First-principles data

rhombohedral InAlPAs (R3m) by PBEsol on HSE06 bands + spin-orbit coupling (remark: doubtful) → out-of-plane hole mobility at 300 K (normal to the strain plane) 95.45 cm2/V·s
B4N3P (Cm), -1% biaxial strain in the (001) plane by PBEsol on HSE06 bands + spin-orbit coupling (remark: doubtful) → out-of-plane hole mobility at 300 K (normal to the strain plane) 247.4 cm2/V·s
tetragonal YScIn2N4 (I-4m2) by PBEsol on HSE06 bands + spin-orbit coupling → out-of-plane hole mobility at 300 K (normal to the strain plane) 14.75 cm2/V·s
trigonal WSSe (P-3m1), (0001) plane strained biaxially by -0.8% by PBEsol on HSE06 bands + spin-orbit coupling (remark: doubtful) → out-of-plane hole mobility at 300 K (normal to the strain plane) 164.2 cm2/V·s